methyl-functionalized amorphous SiO2 (model of SiOCH) with 2.8 Si-CH3/nm² and 1.4 OH/nm², reaction O-H* + HfCp(NMe2)3 → O-Hf(NMe2)3* + CpH (HfCp(NMe2)3 = (cyclopentadienyl)tris(dimethylamido)hafnium), in-plane cell area 1.45 nm², pressure of the gas 10 Pa; transition-state theory on ωB97M-V//r2SCAN+rVV10 (remark: r2SCAN+rVV10 missed its lab check on sticking probabilities; one patch of a glass that a learned potential made; the slab may have a lower form; with estimated vibrations); log10 of the rate constant of the reaction from the adsorbed state in s⁻¹ (250 °C): 0.7
bare TiN(100), reaction triazole → C2H3N3* (with its ring open; triazole = 1,2,4-triazole), 1.16 nm² cell, gas at 10 Pa; transition-state theory on rev-vdW-DF2//r2SCAN+rVV10 (remark: this method missed its lab check on sticking probabilities; with estimated vibrations); log10 of the rate constant of the reaction from the adsorbed state in s⁻¹ (250 °C): 1.5
bare copper(111), reaction SiH2I2 → SiH2I* + I* at a full inhibitor layer of aniline (bound by aniline → C6H6N* + ½ H2; 5.4 per nm²), less one molecule per cell,, in-plane cell area 1.48 nm², pressure of the gas 10 Pa; transition-state theory on optB88-vdW//r2SCAN+rVV10 (remark: not checked against measurements; from a constrained structure, not a true saddle; the top may be a constrained point on the way into the layer; with estimated vibrations); log10 of the rate constant of the reaction from the adsorbed state in s⁻¹ (400 °C): 8.9
bare platinum(111), reaction AcOH → C2H3O2* + H* (by C-H scission; AcOH = acetic acid), in-plane cell area 1.07 nm², pressure of the gas 10 Pa; transition-state theory on rev-vdW-DF2//r2SCAN+rVV10 (remark: this method missed its lab check on sticking probabilities; its electronic state is in doubt; with estimated vibrations); log10 of the rate constant of the reaction from the adsorbed state in s⁻¹ (250 °C): 3.3
bare W(110), reaction Hf(NMe2)4 → Hf(NMe2)3* + NMe2* (Hf(NMe2)4 = tetrakis(dimethylamido)hafnium) at a full inhibitor layer of HCOOH (bound by HCOOH → CHO2* + ½ H2; 7.4 per nm²), 1.48 nm² cell, gas at 10 Pa; transition-state theory on rev-vdW-DF2//r2SCAN+rVV10 (remark: not checked against measurements; from a constrained structure, not a true saddle; the inhibitors move aside, over an unknown barrier; with estimated vibrations); log10 of the rate constant of the reaction from the adsorbed state in s⁻¹ (250 °C): -24.6
bare ruthenium(0001), reaction Ru(EtCp)2 → Ru(EtCp)* + EtCp* (Ru(EtCp)2 = bis(ethylcyclopentadienyl)ruthenium), in-plane cell area 1.01 nm², pressure of the gas 10 Pa; transition-state theory on optB88-vdW//r2SCAN+rVV10 (remark: r2SCAN+rVV10 missed its lab check on sticking probabilities; a higher saddle may lie on the way; a structure isn't fully relaxed; crowded by its periodic images; the adsorbed molecule has a nearly broken bond; with estimated vibrations); log10 of the rate constant of the reaction from the adsorbed state in s⁻¹ (250 °C): 0.4
β-Si3N4(0001) with 6.0 OH and 6.0 NH per nm², carrying the product of Ru(dmbd)(CO)3 → Ru(dmbd)(CO)2* + CO, reaction Ru(dmbd)(CO)2* + H2 → RuH(CO)2(dmbd·H)*, 1.50 nm² cell, gas at 10 Pa; transition-state theory on optB88-vdW//r2SCAN+rVV10 (remark: not checked against measurements; a lower path may exist; the saddle may be that of another motion; the slab has a lower form); log10 of the rate constant of the reaction from the adsorbed state in s⁻¹ (250 °C): 6.6
bare molybdenum(110), reaction MoO2Cl2 → MoO2Cl* + Cl* at a full inhibitor layer of N,N-dimethylaniline (bound by PhNMe2 → C8H10N* + ½ H2; 2.0 per nm²), in-plane cell area 1.54 nm², pressure of the gas 10 Pa; transition-state theory on rev-vdW-DF2//r2SCAN+rVV10 (remark: not checked against measurements; a higher saddle may lie on the way; from a constrained structure, not a true saddle; with estimated vibrations); log10 of the rate constant of the reaction from the adsorbed state in s⁻¹ (400 °C): 4.8
OH-terminated amorphous Al2O3 (7.2 OH nm⁻²), reaction MoCl5 → MoCl4* + Cl* at a full inhibitor layer of methanethiol (bound by MeSH + OH* → CH3S* + H2O; 4.5 per nm²), in-plane cell area 1.11 nm², pressure of the gas 10 Pa; transition-state theory on optB88-vdW//r2SCAN+rVV10 (remark: not checked against measurements; from a constrained structure, not a true saddle; one patch of a glass that a learned potential made; the slab has a lower form; with estimated vibrations); log10 of the rate constant of the reaction from the adsorbed state in s⁻¹ (400 °C): -3.2
H-terminated Si(110) (one H per top-layer Si atom), reaction Si-H* + SiH3Cl → Si-SiH2Cl* + H2, in-plane cell area 1.25 nm², pressure of the gas 10 Pa; transition-state theory on ωB97M-V//r2SCAN+rVV10 (remark: r2SCAN+rVV10 missed its lab check on sticking probabilities; with estimated vibrations); log10 of the rate constant of the reaction from the adsorbed state in s⁻¹ (250 °C): -12.2
chlorine-passivated Si0.5Ge0.5(100)-(2×1) surface with a single Cl on every dimer atom, reaction SiH4 → SiH3* + H* (opening one of the surface's Si-Ge bonds), in-plane cell area 1.22 nm², pressure of the gas 10 Pa; transition-state theory on rev-vdW-DF2//r2SCAN+rVV10 (remark: this method missed its lab check on sticking probabilities; one random arrangement of the alloy; with estimated vibrations); log10 of the rate constant of the reaction from the adsorbed state in s⁻¹ (250 °C): -7.0
Cu2O(100) with 5.6 bridging OH/nm² (model of native copper oxide), reaction Mo(MeCp)(CO)2(NO) → C8H6MoNO3* + H* (by C-H scission; Mo(MeCp)(CO)2(NO) = dicarbonyl(methylcyclopentadienyl)(nitrosyl)molybdenum), in-plane cell area 1.43 nm², pressure of the gas 10 Pa; transition-state theory on HSE06-D3(BJ)//r2SCAN+rVV10 (remark: r2SCAN+rVV10 missed its lab check on sticking probabilities; a lower path may exist; with estimated vibrations); log10 of the rate constant of the reaction from the adsorbed state in s⁻¹ (250 °C): -5.4
OH-terminated amorphous Ta2O5 (4.7 OH nm⁻²), reaction HfCl4 → HfCl3* + Cl*, in-plane cell area 1.27 nm², pressure of the gas 10 Pa; transition-state theory on rev-vdW-DF2//r2SCAN+rVV10 (remark: this method missed its lab check on sticking probabilities; an unconfirmed saddle; one patch of a glass that a learned potential made; the slab has a lower form; with estimated vibrations); log10 of the rate constant of the reaction from the adsorbed state in s⁻¹ (250 °C): 7.3
OH-terminated amorphous HfO2 (6.7 OH nm⁻²), reaction O-H* + HfCp(NMe2)3 → O-Hf(C5H5)(NMe2)2* + HNMe2 (HfCp(NMe2)3 = (cyclopentadienyl)tris(dimethylamido)hafnium) at a full inhibitor layer of hexafluoroacetylacetone (enol) (bound by Hhfac + OH* → C5HO2F6* + H2O; 2.5 per nm²), in-plane cell area 1.19 nm², pressure of the gas 10 Pa; transition-state theory on optB88-vdW//r2SCAN+rVV10 (remark: not checked against measurements; from a constrained structure, not a true saddle; one patch of a glass that a learned potential made; with estimated vibrations); log10 of the rate constant of the reaction from the adsorbed state in s⁻¹ (250 °C): -37.8
OH-terminated amorphous TiO2 (4.1 OH nm⁻²), reaction Ru(tmm)(CO)3 → Ru(tmm)(CO)2* + CO (Ru(tmm)(CO)3 = tricarbonyl(trimethylenemethane)ruthenium) at a full inhibitor layer of butanethiol (bound by BuSH + OH* → C4H9S* + H2O; 2.7 per nm²), in-plane cell area 1.46 nm², pressure of the gas 10 Pa; transition-state theory on rev-vdW-DF2//r2SCAN+rVV10 (remark: not checked against measurements; one patch of a glass that a learned potential made; with estimated vibrations); log10 of the rate constant of the reaction from the adsorbed state in s⁻¹ (250 °C): -7.1
hydroxylated (-111) surface of monoclinic ZrO2, with 4.5 bridging OH groups per nm², reaction Ru(tmm)(CO)3 → Ru(tmm)(CO)2* + CO (Ru(tmm)(CO)3 = tricarbonyl(trimethylenemethane)ruthenium) at a full inhibitor layer of acetic acid (bound by AcOH + OH* → C2H3O2* + H2O; 4.5 per nm²), in-plane cell area 1.33 nm², pressure of the gas 10 Pa; transition-state theory on HSE06-D3(BJ)//r2SCAN+rVV10 (remark: not checked against measurements; from a constrained structure, not a true saddle; with estimated vibrations); log10 of the rate constant of the reaction from the adsorbed state in s⁻¹ (250 °C): -22.4
amorphous WO3 slab with a surface OH density of 4.1 per nm², modeling the native oxide on tungsten, reaction O-[C4H13NSi]* + MoO2Cl2 → O-MoOCl2(O[C4H13NSi])* at a full inhibitor layer of bis(dimethylamino)dimethylsilane (bound by SiMe2(NMe2)2 + 2 H* → SiC4H13N* + C2H7N; 2.0 per nm²), less one molecule per cell,, in-plane cell area 1.46 nm², pressure of the gas 10 Pa; transition-state theory on optB88-vdW//r2SCAN+rVV10 (remark: not checked against measurements; one patch of a glass that a learned potential made; with estimated vibrations); log10 of the rate constant of the reaction from the adsorbed state in s⁻¹ (400 °C): -0.7